## tetragonal Pa2Zn (No. 140)
DFT-PBE results
magnetic moment per atom: 0.0 μ_B/atom